Calculated properties

## amorphous InGaZnO4 with a low mass density of 5.24 g cm⁻³, O atom (neighbours Zn at 1.91 Å (which has 4 O), Zn at 1.97 Å (4 O), In at 2.11 Å (6 O)), quenched structure 3, no defects
DFT-r2SCAN results
remark: not checked against measurements; a learned potential made the glass
initial-state chemical shift of the O 1s binding energy from its mean in the defect-free film: -0.50 eV

## non-crystalline In–Ga–Zn oxide with [In]:[Ga]:[Zn] = 2:1:1, O atom (bonded to 3 In; 3.87 Å from the defect) at interstitial H (charge -1; as H on metal; nearest metals Ga at 1.6 Å, Zn at 2.4 Å, In at 2.7 Å, In at 3.3 Å and In at 3.3 Å)
DFT-r2SCAN results
remark: not checked against measurements; a learned potential made the glass; usually not the lowest form at this charge; without the cell's charged background, about 0.2 eV higher per unit of positive charge; with the core hole its sign may differ
initial-state chemical shift of the O 1s binding energy from its mean in the defect-free film: -0.47 eV
initial-state contribution to the O 1s binding energy shift, referenced to the same atom with no defect present: -0.03 eV

## amorphous In-Ga-Zn oxide (In:Ga:Zn = 1:1:4), O atom (bonded to 1 Ga and 2 Zn; to 1 Ga and 3 Zn without the defect; 3.29 Å from the defect) at interstitial H (charge -1; as H on metal; nearest metals In at 1.8 Å, Ga at 2.4 Å, Zn at 2.6 Å, Zn at 2.7 Å and Ga at 3.3 Å)
DFT-r2SCAN results
remark: not checked against measurements; a learned potential made the glass; usually not the lowest form at this charge; without the cell's charged background, about 0.2 eV higher per unit of positive charge; with the core hole its sign may differ
initial-state chemical shift of the O 1s binding energy from its mean in the defect-free film: 0.26 eV
initial-state contribution to the O 1s binding energy shift, referenced to the same atom with no defect present: 0.03 eV

## non-crystalline In–Ga–Zn oxide with [In]:[Ga]:[Zn] = 2:2:1, O atom (bonded to 1 In, 1 Ga and 2 Zn; 3.70 Å from the defect) at interstitial H (charge -1; as a hydroxyl; nearest metals Zn at 2.4 Å, In at 2.7 Å, In at 2.8 Å, Ga at 2.9 Å and In at 3.1 Å)
DFT-r2SCAN results
remark: not checked against measurements; a learned potential made the glass; metals trap two of the electrons, and in HSE06 such forms are almost never as stable as charge +1; without the cell's charged background, about 0.2 eV higher per unit of positive charge; with the core hole its sign may differ
initial-state chemical shift of the O 1s binding energy from its mean in the defect-free film: 0.15 eV
initial-state contribution to the O 1s binding energy shift, referenced to the same atom with no defect present: -0.11 eV

## non-crystalline In–Ga–Zn oxide with [In]:[Ga]:[Zn] = 5:1:3, O atom (bonded to 4 In; to 3 In and 1 Zn without the defect; 3.95 Å from the defect) at interstitial H (charge +1; as a hydroxyl; nearest metals Zn at 2.4 Å, In at 2.7 Å, In at 2.9 Å, In at 2.9 Å and In at 2.9 Å)
DFT-r2SCAN results
remark: not checked against measurements; a learned potential made the glass; includes a lasting rearrangement of the glass; without the cell's charged background, about 0.2 eV higher per unit of positive charge; with the core hole its sign may differ
initial-state chemical shift of the O 1s binding energy from its mean in the defect-free film: 0.09 eV
initial-state contribution to the O 1s binding energy shift, referenced to the same atom with no defect present: 0.39 eV

## amorphous In-Zn-O with In:Zn = 1:3, O atom (neighbours Zn at 2.08 Å (which has 4 O), Zn at 2.14 Å (4 O), In at 2.14 Å (5 O), Zn at 2.18 Å (5 O), In at 2.21 Å (4 O); 2.56 Å from the defect) at an O vacancy holding one H (charge +1; as H on metal; the missing O was bonded to 2 In and 2 Zn; nearest metals Zn at 1.8 Å, In at 2.2 Å, In at 2.4 Å, Zn at 2.6 Å and Zn at 3.0 Å)
DFT-r2SCAN results
remark: not checked against measurements; a learned potential made the glass; without the cell's charged background, about 0.2 eV higher per unit of positive charge; with the core hole its sign may differ
initial-state chemical shift of the O 1s binding energy from its mean in the defect-free film: 0.65 eV
initial-state contribution to the O 1s binding energy shift, referenced to the same atom with no defect present: 0.36 eV

## non-crystalline In–Ga–Zn oxide with [In]:[Ga]:[Zn] = 1:3:2, O atom (bonded to 2 Ga and 1 Zn; 3.46 Å from the defect) at interstitial H (charge -1; as H on metal; nearest metals Zn at 1.8 Å, In at 1.8 Å, Ga at 2.6 Å, Zn at 2.9 Å and Zn at 3.0 Å)
DFT-r2SCAN results
remark: not checked against measurements; a learned potential made the glass; usually not the lowest form at this charge; without the cell's charged background, about 0.2 eV higher per unit of positive charge; with the core hole its sign may differ
initial-state chemical shift of the O 1s binding energy from its mean in the defect-free film: -0.57 eV
initial-state contribution to the O 1s binding energy shift, referenced to the same atom with no defect present: -0.01 eV

## non-crystalline In–Ga–Zn oxide with [In]:[Ga]:[Zn] = 3:1:2, O atom (bonded to 2 In and 1 Ga; 3.44 Å from the defect) at an O vacancy (charge +2; the missing O was bonded to 1 In and 3 Zn; nearest metals Zn at 2.2 Å, In at 2.3 Å, Zn at 2.5 Å, Zn at 2.5 Å and Zn at 3.4 Å)
DFT-r2SCAN results
remark: not checked against measurements; a learned potential made the glass; without the cell's charged background, about 0.2 eV higher per unit of positive charge; with the core hole its sign may differ
initial-state chemical shift of the O 1s binding energy from its mean in the defect-free film: 0.41 eV
initial-state contribution to the O 1s binding energy shift, referenced to the same atom with no defect present: 0.43 eV